Within HSE06 ΔSCF on r2SCAN geometries, aluminum-site germanium next to aluminum-site scandium in wurtzite aluminum nitride (charge +1, atom: N with 1 Ge at 1.85 Å, 2 Al at 1.89 to 1.91 Å and 1 Sc at 2.08 Å, 1.8 Å from the defect) (remark: such values missed their lab check) is found to have a ΔBE(N 1s) vs. defect-free bulk of 0.88 eV.
Within HSE06 ΔSCF on r2SCAN+rVV10 geometries, an N atom (in C7H14HfN3; bonded to H, N and Hf; accepting an H bond from O, donating an H bond to O) of the adsorbed product of the step O-Hf(C5H5)(NMe2)2* + N2H4 → O-Hf(C5H5)(NMe2)(NHNH2)* + HNMe2 (earlier: HfCp(NMe2)3 binds at O-H and loses NMe2 as HNMe2) on low-cristobalite SiO$_{2}$ (101) facet terminated by single silanols at 4.9/nm² (adsorbed at an areal density of 0.61/nm²) (remark: not checked against measurements; the product may have lower forms) is found to have a ΔBE(N 1s) vs. N bonded to 2 H and N in N$_{2}$H$_{4}$(g) of -1.38 eV.
Within PBEsol ΔSCF on r2SCAN+rVV10 geometries, an N atom (bonded to 2 C and Zr; accepting an H bond from O; one of 2 alike) of intact adsorbed ZrCp(NMe2)3 on hydroxylated monoclinic HfO$_{2}$(-111) surface (2.3 terminal OH/nm², 2.3 bridging OH/nm²) (adsorbed at an areal density of 0.76/nm²) (remark: not checked against measurements) is found to have a N 1s CLS relative to gas-phase ZrCp(NMe2)3 reference (N bonded to 2 C and Zr, mean over 3 atoms) of 0.28 eV.
An N atom (bonded to 2 Si at 1.62 to 1.68 Å with an angle of 132°; 4.0 Å from the defect's centre; 0.4 Å into the amorphous Si3N4 from the interface) at a Si vacancy (charge 0; 2.5 Å into the Si from the interface) in a stack of Si3N4 on Si(001) was studied in r2SCAN ΔSCF on HSE06 geometries (remark: atoms' shifts narrowly missed their lab check; one small model of the interface; atoms move off their sites), where its nitrogen 1s binding energy minus its average over the interior of the amorphous Si$_{3}$N$_{4}$ lacking the defect equals -1.61 eV.
Within r2SCAN ΔSCF on r2SCAN+rVV10 geometries, an N atom (bonded to 3 H, and to Ga of the surface; donating an H bond to N) of intact adsorbed NH3 on bare GaN(10-10) (coverage 1.01 per nm²) (remark: not checked against measurements) is found to have a N 1s chemical shift referenced to the nitrogen atom bonded to 3 H in the free NH$_{3}$ molecule of 0.18 eV, an initial-state contribution to the nitrogen 1s chemical shift from nitrogen with 3 bonded hydrogen neighbours in NH$_{3}$ vapour of 2.67 eV and a final-state relaxation contribution to the N 1s chemical shift from nitrogen bonded to 3 hydrogen atoms in the free NH$_{3}$ molecule of -2.49 eV.
An N atom (bonded to 3 Ga at 1.81 to 1.89 Å; 2.7 Å from the defect's centre; 1.2 Å into the GaN from the interface at the N face (000-1) of GaN) at an N vacancy (charge +3; 3.3 Å into the GaN from the interface at the N face (000-1) of GaN) in a stack of Si$_{3}$N$_{4}$/GaN stack with interfaces on the polar GaN faces was studied in r2SCAN ΔSCF on HSE06 geometries (remark: atoms' shifts narrowly missed their lab check; one small model of the interface; a final state kept from drawing electrons into an empty level), where its N 1s core-level shift (CLS) referenced to the same atom in the defect-free cell equals 1.58 eV.
Within PBEsol ΔSCF on r2SCAN+rVV10 geometries, an N atom (in C6H18N3Ti; bonded to 2 C and Ti; one of 2 alike) of the adsorbed product of the step Ti(NMe2)4 → Ti(NMe2)3* + NMe2* on clean Cu(100) (adsorbed at an areal density of 0.99/nm²) (remark: not checked against measurements; the product may have lower forms) is found to have a N 1s binding energy shift with respect to N bound to 2 C and one Ti in gas-phase TDMAT (work function of the adsorbate-free surface added) of -0.08 eV.
An N atom (bonded to 1 N at 1.40 Å and 3 Ti at 2.01 to 2.07 Å; 2.6 Å from the defect's centre; in the electrode's outer plane) at interstitial O (0.3 Å into the electrode from the electrode's outer plane) in a stack of m-HfO$_{2}$(010) with TiN(001) top and bottom electrodes and 7.5 additional O atoms per nm² was studied in LAK ΔSCF on r2SCAN geometries (remark: atoms' shifts narrowly missed their lab check; one small model of the interface; includes a wider rearrangement of the stack; atoms move off their sites), where its N 1s core-level shift (CLS) referenced to the same atom in the defect-free cell equals 1.54 eV.
Within PBEsol ΔSCF on r2SCAN+rVV10 geometries, an N atom (in C2H6N; bonded to 2 C, and to Si of the surface) of reacted Zr(NMe2)4 (split into C6H18FN3Zr (with F from the slab, with no bond to the surface) and C2H6N (on Si)) on β-Si$_{3}$N$_{4}$ (0001) covered by 6.0 F and 6.0 NH per square nanometre (adsorbed at an areal density of 0.67/nm²) (remark: not checked against measurements; other products may be lower) is found to have a core-level shift (CLS) of N 1s relative to N with 2 C and one Zr as bonded neighbours in the isolated Zr(NMe2)4 molecule of 0.89 eV.
Within PBEsol ΔSCF on HSE06 geometries, an N atom (bonded to 4 Ga at 1.98 to 2.15 Å and 1 Al at 2.21 Å; 4.9 Å from the defect's centre; 1.4 Å into the GaN from the interface at the Ga face (0001) of GaN) at an N vacancy (charge +3; 3.5 Å into the Al0.25Ga0.75N from the interface at the Ga face (0001) of GaN) in a stack of pseudomorphic Al$_{0.25}$Ga$_{0.75}$N/GaN(0001) (remark: atoms' shifts narrowly missed their lab check; one small model of the interface; the alloy is an ordered stand-in) is found to have a ΔE$_{B}$(N 1s) with respect to the mean E$_{B}$ inside the GaN without the defect of 1.14 eV, an initial-state component of the N 1s binding-energy shift, referenced to the average peak position inside the pristine GaN of 1.27 eV and a N 1s final-state shift vs. the average peak position in the interior of the pristine GaN of -0.13 eV.
Within PBEsol ΔSCF on r2SCAN+rVV10 geometries, an N atom (bonded to 2 C and Zr, and to Zr of the surface; one of 2 alike) of intact adsorbed ZrCp(NMe2)3 on hydroxyl-covered monoclinic ZrO$_{2}$(-111) with a bridging OH density of 4.5 × 10¹⁴ cm⁻² (adsorbed at an areal density of 0.75/nm²) (remark: not checked against measurements; partly dissociated, with a bond stretched by over 18%; a bond of the surface opens) is found to have a N 1s CLS relative to gas-phase ZrCp(NMe2)3 reference (N bonded to 2 C and Zr, mean over 3 atoms) of -0.33 eV.
An N atom (in C2H6N; bonded to 2 C, and to Ti of the surface) of the adsorbed product of the step ZrCp(NMe2)3 → Zr(C5H5)(NMe2)2* + NMe2* on bare TiN(100) (coverage 0.86 per nm²) was studied in RPBE ΔSCF on r2SCAN+rVV10 geometries (remark: not checked against measurements; the program warned about the relaxation's electronic state; the product may have lower forms; the hole is probably overscreened in this small cell), where its core-level N 1s binding-energy shift (relative to N bonded to 2 C and Zr in gaseous ZrCp(NMe2)3, a mean over 3 such atoms, after adding the adsorbate-free surface's work function) equals -2.20 eV.